[HISS] rhombohedral NbTa₂C₂ (R-3m, rhombohedral): volume = 12.6 A^3/atom
[DFT-HSE06] monoclinic HgSc₂Se₂Te₂ (C2, monoclinic), with the lattice vectors of HgGa₂Se₂Te₂ (remark: without LO-TO splitting): maximum zone-center phonon frequency (no LO-TO splitting) = 306 cm^-1
[DFT-HSE06] monoclinic BaCu₂SiSe₂Te₂ (C2, monoclinic): computed lowest direct bandgap = 2.140 eV
[DFT-PBEsol] orthorhombic Pb₈SSe₆Te (Cmmm, orthorhombic): volume = 28.6 A^3/atom